Ti<sub>2</sub>GeSi<sub>3</sub> (space group Pmm2), (110) surface, thickness t = 6.7 Å
functional: r²SCAN
mean nearest-neighbour distance: 2.544 Å
z<sub>max</sub> − z<sub>min</sub> of the slab's atomic positions: 4.710 Å
minimum interatomic distance: 2.454 Å

BaAg<sub>2</sub>SiSTe<sub>3</sub> (space group P1), Bi<sub>Te</sub> defect (site 3 of 3), 5.56% Bi doping
functional: r²SCAN
net spin magnetisation per cell: 1 μB
largest single-site spin moment (m<sub>max</sub>): 0.219 μB